Simulation summary

- Mg4VO5 (I4/m, no. 87): SevenNet-l3i5 (machine-learned potential) (remark: not the ground state) bulk modulus B_0 137 GPa